intermediate in the aqueous cleavage of the Si-O bond of Si(OH)3-OB(OH)2 (a cluster model of borosilicate glass) by OH⁻ with N(CH3)4⁺, 3 further explicit waters, etchant at 1 mol/L, its parts already together, associative path; at this point: adduct
functional: B3LYP-D4/C-PCM
Si-O distance (bond to the leaving group): 1.783 Å

first transition state in the aqueous cleavage of the Si-O bond of SiF3-OTi(OH)3 (a cluster model of a silicate of Ti) by acid hydrolysis with H3O⁺, 3 further explicit waters, etchant at 1 mol/L, associative path; at this point: Si-O forms
functional: B3LYP-D4/C-PCM
Si-O distance (bond to the leaving group): 1.599 Å
magnitude of the imaginary frequency: 164 cm-1
Si-O distance (forming bond): 2.278 Å
angle between the forming bond and the bond to the leaving group: 82 degrees

TS2 (Si–O hydrolysis assisted by H₃PO₄, SiO₂ model cluster SiF₃-OSiF₃, aqueous phase), 3 further explicit waters, etchant at 1 mol/L, associative path; at this point: 2 H transfers
functional: B3LYP-D4/C-PCM
Si-O distance (bond to the leaving group): 1.676 Å
magnitude of the imaginary frequency: 548 cm-1

second transition state in the aqueous cleavage of the Si-O bond of Si(CH3)(OH)2-OSi(OH)3 (a cluster model of a low-k organosilicate) by HF with HCl, 3 further explicit waters, etchant at 1 mol/L, its parts already together, associative path; at this point: H transfer
functional: B3LYP-D4/C-PCM
Si-O distance (bond to the leaving group): 1.839 Å
magnitude of the imaginary frequency: 192 cm-1

TS3 for Si–O cleavage by H₃PO₄ in the SiO₂ cluster model SiF₃-OSi(OH)₃ in aqueous solution, 2 further explicit waters, etchant at 1 mol/L, associative path; at this point: 2 H transfers
functional: B3LYP-D4/C-PCM
Si-O distance (bond to the leaving group): 1.844 Å
magnitude of the imaginary frequency: 313 cm-1

intermediate in the aqueous cleavage of the Si-O bond of Si(CH3)2(OH)-OSi(OH)3 (a cluster model of a low-k organosilicate) by HO2⁻ (keeping its O-O bond), 3 further explicit waters, etchant at 1 mol/L, associative path; at this point: adduct
functional: B3LYP-D4/C-PCM
Si-O distance (bond to the leaving group): 1.689 Å

the first transition state in the aqueous cleavage of the Si-O bond of SiF3-OSn(OH)3 (a cluster model of a silicate of Sn) by OH⁻, 3 further explicit waters, etchant at 1 mol/L, associative path; at this point: Si-O forms and H transfer
functional: B3LYP-D4/C-PCM
Si-O distance (bond to the leaving group): 1.602 Å
magnitude of the imaginary frequency: 272 cm-1
Si-O distance (forming bond): 1.925 Å
angle between the forming bond and the bond to the leaving group: 90 degrees

intermediate formed during F⁻-induced Si–O scission of the SiO₂ model cluster Si(OH)₂F-OSiH₃ in water, 1 further explicit water, etchant at 1 mol/L, associative path; at this point: adduct
functional: B3LYP-D4/C-PCM
Si-O distance (bond to the leaving group): 1.684 Å

first intermediate in the aqueous cleavage of the Si-O bond of SiF3-OTi(OH)3 (a cluster model of a silicate of Ti) by H3PO4, 3 further explicit waters, etchant at 1 mol/L, associative path; at this point: adduct
functional: B3LYP-D4/C-PCM
Si-O distance (bond to the leaving group): 1.645 Å

second transition state for hydrolysis of the Si–O bond in the SiO₂ cluster model Si(OH)₂F-OSi(OH)₃ in water, 2 further explicit waters, in pure water, associative path; at this point: H transfer
functional: B3LYP-D4/C-PCM
Si-O distance (bond to the leaving group): 1.728 Å
magnitude of the imaginary frequency: 444 cm-1

second transition state in the aqueous cleavage of the Si-O bond of Si(OH)3-OAs(OH)2 (a cluster model of arsenic-doped oxide) by OH⁻ with N(CH3)4⁺, 3 further explicit waters, etchant at 1 mol/L, its parts already together, associative path; at this point: Si-O breaks
functional: B3LYP-D4/C-PCM
Si-O distance (bond to the leaving group): 2.253 Å
magnitude of the imaginary frequency: 196 cm-1

first transition state in the aqueous cleavage of the Si-O bond of Si-OH at a corner of the cube Si8O12, whose other corners bear H (a cluster model of SiO2) by HF, 3 further explicit waters, etchant at 1 mol/L, associative path; at this point: Si-F forms and 2 H transfers
functional: B3LYP-D4/C-PCM
Si-O distance (bond to the leaving group): 1.659 Å
magnitude of the imaginary frequency: 324 cm-1
Si-F distance (forming bond): 1.904 Å
angle between the forming bond and the bond to the leaving group: 85 degrees

the fourth intermediate in the aqueous cleavage of the Si-O bond of SiF3-OSi(OH)3 (a cluster model of SiO2) by H3PO4, 4 further explicit waters, etchant at 1 mol/L, associative path; at this point: adduct
functional: B3LYP-D4/C-PCM
Si-O distance (bond to the leaving group): 2.012 Å

first intermediate in the aqueous cleavage of the Si-O bond of Si(CH2OH)(OH)2-OSiH3 (a cluster model of a low-k film or a silane's monolayer) by HF, 3 further explicit waters, etchant at 1 mol/L, associative path; at this point: adduct
functional: B3LYP-D4/C-PCM
Si-O distance (bond to the leaving group): 1.761 Å
Si-F distance (new bond): 1.793 Å
angle between the new bond and the bond to the leaving group: 179 degrees